First-principles data

Within r2SCAN+rVV10, the band of the symmetric N-H stretch of NH2 bonded to two Ir (2 modes per cell) at the reacting site after the step N2H4 → NH2* + NH2* (N2H4 dissociates at its N-N bond) on bare (111)-oriented Ir (1.0 nm² cell) (remark: such values missed their lab check in r2SCAN+rVV10; the product may have lower forms) is found to have a harmonic wavenumber (intensity-weighted mean) of 3405 cm-1, an anharmonic wavenumber (Morse estimate) of 3236 cm-1 and a harmonic wavenumber with D in place of H of 2458 cm-1.